| formula | space group | functional | remark | result |
|---|---|---|---|---|
| K2ThCl6 | P-3 | r2SCAN+rVV10 | - | enthalpy of formation -2.47 eV atom⁻¹ |
| La13Rh4Sb9Te4 | #146 | PBEsol | - | theoretical density 6.94 g/cm^3; Fermi-level density of states 0.19 per eV per atom |
| Li6BeF8 | #225 | HSE06 | - | theoretical smallest direct gap 11.22 eV; theoretical density 2.67 g/cm^3; signed distance to the hull of all other phases (positive above) 69 meV per atom |
| SiB2O5 | #82 | HSE06 | - | theoretical smallest direct gap 7.74 eV |
| RbICl4 | #140 | PBE | - | theoretical density 2.64 g/cm^3; cohesive energy of the solid 2.20 eV atom⁻¹ |
| CaAu2 | #74 | r2SCAN | - | theoretical density 10.73 g/cm^3; cohesive energy of the solid 3.74 eV atom⁻¹; Fermi-level density of states 0.30 per eV per atom |
| Ba2ZrTiS6 | #186 | r2SCAN+rVV10 | - | enthalpy of formation -2.04 eV atom⁻¹ |
| Er(OH)2Cl | P21/m | vdW-DF-cx | 4f levels left out | E_exf 48.0 meV Å⁻²; ionisation energy of a free-standing layer 7.29 eV; theoretical ΔE (lowest direct gap − fundamental gap, free-standing 1L) 0.00 eV; theoretical bandgap difference ΔE_g (isolated layer minus bulk crystal) -0.39 eV; vacuum level offset ΔE_vac between the two sides of an isolated layer 0.00 eV |